Within r²SCAN, La7YBi7IO32 (space group P1) is found to have a bulk modulus B_0 of 118 GPa. K2PtAg3 (space group P63/mmc) was studied in r2SCAN+rVV10, where its bulk modulus B_0 equals 56 GPa. Li5Au4 (space group P-3m1) was studied in LDA, where its heat of formation equals -0.53 eV per atom. The (011) facet of Ca3ErSc7ThO16 (space group P21) was studied in r²SCAN, where its surface energy σ equals 1.22 J m-2. BaB2C5 (space group C2) was studied in r2SCAN+rVV10, where its volume equals 13.0 Å³ per atom. Within r2SCAN+rVV10, Bi7RuO8(NO3)8 (space group P2) is found to have a bulk modulus B_0 of 65 GPa. Within rev-vdW-DF2, Ga2ZrTe4 (space group R3m) is found to have a magnetic moment per atom of 0.00 μB/atom. Within r2SCAN+rVV10, MgSc2HfTe6 (space group P-31c) is found to have an E_f(V_Te) at the surface of 3.18 eV. K2VO(P2O7) (space group P4bm) was studied in r2SCAN+U, where its crystallographic density D_x equals 2.85 g/cm³ and its decomposition energy (negative if stable) equals 2 meV/atom. Within r²SCAN, TiTa2Nb2Ni14Te (space group I4mm) is found to have a crystallographic density D_x of 10.08 g/cm³, a decomposition energy (negative if stable) of 108 meV/atom, a cohesive energy of 5.30 eV per atom and an electronic density of states at the Fermi level N(E_F) of 0.46 per eV per atom. Within HSE06+D3, GeSe2 (space group P42/nmc) is found to have a heat of formation of -0.28 eV per atom. In the lab, GeSe2 (phase not stated) shows a formation enthalpy of -0.311 eV/atom (298 K). TlSr2NbO6 (space group P21/c) was studied in PBEsol, where its calculated minimum vertical gap between the valence and conduction bands equals 2.46 eV. Within r²SCAN, the (211) facet of LiAgBeSiS4 (space group I-4) is found to have a surface energy σ of 0.57 J m-2. Sc5Ti4N7 (space group R-3m) was studied in r²SCAN, where its bulk modulus B_0 equals 201 GPa. Y2MoO5 (space group C2/m) was studied in r²SCAN, where its volume equals 13.2 Å³ per atom. Within r²SCAN, Ta2Fe2Ru3 (space group I4/mmm) is found to have a crystallographic density D_x of 12.56 g/cm³, a decomposition energy (negative if stable) of 58 meV/atom, a cohesive energy of 6.55 eV per atom and an electronic density of states at the Fermi level N(E_F) of 0.71 per eV per atom.